First-principles data

α-cristobalite SiO2(101) surface with a single-silanol density of 4.9 nm⁻², reaction O-H* + VOCl3 → O-VOCl2* + HCl (first ligand exchange), A = 1.63 nm² per surface cell by rev-vdW-DF2//r²SCAN+rVV10 (remark: r2SCAN+rVV10 missed its lab check on barriers) -> energy barrier measured from the adsorbed state 0.52 eV, ETS relative to separated reactants 0.15 eV, activation energy of the reverse reaction starting from the adsorbed products 0.57 eV, overall energy barrier including desorption (largest rise from any state to a later one) 0.52 eV
dimer-reconstructed Si(100)-(2×1) surface with each dimer atom capped by one F, etch step (*Si)GeF3 + *Si-F → *Si + *Si + GeF4(g) (GeF4 leaving, with a neighbour's F; once the site has reacted with 2 F2; Ge in place of the reacting Si atom), surface area of 1.18 nm² per cell by HSE06-D3(BJ)//r²SCAN+rVV10 (remark: r2SCAN+rVV10 missed its lab check on barriers) -> E_act 2.42 eV, Ea,rev (from the adsorbed products) 0.56 eV, overall barrier including desorption (largest rise from any state to a later one) 2.42 eV